Calculated properties

SrGeTeO$_{6}$ (space group P312, #149) | Boltzmann equation in r2SCAN | fractional contribution of intermode tunnelling to κ$_{ph}$ at T = 300 K from the phonon Boltzmann equation in r2SCAN: 2.02 % | anisotropy factor κ$_{lat}$(max)/κ$_{lat}$(min) at T = 300 K from the BTE with the r2SCAN meta-GGA: 2.16 | lattice thermal conductivity along the least conductive direction at 300 K (BTE, r2SCAN): 5.68 W/mK | mean phonon Γ/ω (r2SCAN, 300 K): 1.1 % | Tr(κ$_{L}$)/3 (r2SCAN, T = 300 K): 10.09 W/mK
polar orthorhombic ZrO$_{2}$ | Boltzmann equation in r2SCAN | fractional contribution of intermode tunnelling to κ$_{ph}$ at T = 300 K from the phonon Boltzmann equation in r2SCAN: 5.63 % | anisotropy factor κ$_{lat}$(max)/κ$_{lat}$(min) at T = 300 K from the BTE with the r2SCAN meta-GGA: 1.25 | lattice thermal conductivity along the least conductive direction at 300 K (BTE, r2SCAN): 7.78 W/mK | mean relative phonon linewidth at 300 K (BTE, r2SCAN): 1.87 % | Tr(κ$_{L}$)/3 (r2SCAN, T = 300 K): 8.57 W/mK; vs measured: ZrO2 (cubic, Fm-3m): thermal conductivity 2 W/(m K) (ceramic)
pyrochlore Ho$_{2}$Pt$_{2}$O$_{7}$ | Boltzmann equation in r2SCAN | fractional contribution of intermode tunnelling to κ$_{ph}$ at T = 300 K from the phonon Boltzmann equation in r2SCAN: 2.00 % | anisotropy factor κ$_{lat}$(max)/κ$_{lat}$(min) at T = 300 K from the BTE with the r2SCAN meta-GGA: 1.00 | lowest directional κ$_{L}$ at 300 K (r2SCAN): 17.19 W/mK | mean relative phonon linewidth at 300 K (BTE, r2SCAN): 1.40 % | BTE-calculated mean phonon thermal conductivity κ$_{ph}$ at 300 K using the r²SCAN functional: 17.19 W/mK
kesterite-type Cu2ZnGeS4 | Boltzmann equation in r2SCAN | fractional contribution of intermode tunnelling to κ$_{ph}$ at T = 300 K from the phonon Boltzmann equation in r2SCAN: 1.72 % | κ$_{L}$,max/κ$_{L}$,min (r2SCAN, 300 K): 1 | lowest directional κ$_{L}$ at 300 K (r2SCAN): 8.21 W/mK | mean phonon Γ/ω (r2SCAN, 300 K): 2.9 % | BTE-calculated mean phonon thermal conductivity κ$_{ph}$ at 300 K using the r²SCAN functional: 8.23 W/mK